When Pca2₁ ZrO2 with 6.25% Gd on cation sites, compensated by vacancies on 1.56% of O sites ((001)-oriented film at -3% epitaxial strain, biaxial, one Zr30Gd2O63 special quasirandom structure, uniform switching in which polar layers become spacers and vice versa) is calculated with r2SCAN+rVV10 (remark: not checked against measurements), the ΔEsw (switching barrier) is 28.4 meV per formula unit, the energy of the switched state relative to the initial state, with the dopant sites unchanged is 16.9 meV per formula unit and the switched charge density along c divided by two (Ps) is 54.5 μC/cm2.
When Si-doped polar orthorhombic (Pca2_1) ZrO2 with Si on 6.25% of cation sites, the dopants filling adjacent cation planes normal to the polar phase's c axis in turn (Zr30Si2O64 cell at zero stress, most favorable ferroelectric switching path found without constraints in 32 formula units) is calculated with r2SCAN meta-GGA (remark: not checked against measurements; the path passes a structure below both polar states), the ΔEsw (switching barrier) is 0.4 meV per formula unit.